At the rVV10 level, a Ta-on-Pt substitution (Ta_{Pt}) in PtTe in R-3m (sublattice concentration 1/14) shows a substitution energy E_sub of 0.40 eV.